crystal & system & theory & remark & mean energy Ed − Ev of the Y-derived d level within the conduction band [eV] & offset from the valence band maximum to the low-energy edge of the yttrium d resonance in the conduction band [eV] & upper limit of the conduction-band Y d level above the valence band maximum (VBM) [eV] & fractional occupancy f of the Y d resonance in the conduction band [%] & weight on the Y site of the Y d level in the CB [%] \\
\hline
Ga-site-doped GaN (P63mc, [Y]/([Y]+[Ga]) = 2.78%, N_Y = 1.2×10²¹ cm⁻³) & neutral dopants arranged periodically, fixed undoped r2SCAN cell, without spin-orbit interaction & LAK on r²SCAN geometries & not checked against measurements & 5.65 & 5.42 & 5.96 & 0.0 & 35 \\